Co6Ge2Si (space group Amm2), isolated Ni solute atom
functional: r2SCAN meta-GGA
heat of solution of Ni: -0.37 eV
heat of solution of Ni at saturation: -0.05 eV
change of volume by one atom of Ni: 0.2 Å³